crystal & space group & case & observed & method & remark & electron affinity (EA) [eV] \\
\hline
wurtzite indium nitride(10-10) & #186 & 6.2 Å slab & InN (P63mc): electron affinity 5.7 eV & HSEsol & - & 4.48 \\
GeSb2STe3 & R3m & sheet, 1 layer & - & rev-vdW-DF2 & doubtful & 4.43 \\
Ga$_{4}$AsSb$_{3}$(010) & #8 & 8.5 Å slab & - & DFT (PBEsol) & - & 4.01 \\
W3S5Te & - & sheet & - & HSE06@PBE & doubtful & 2.95 \\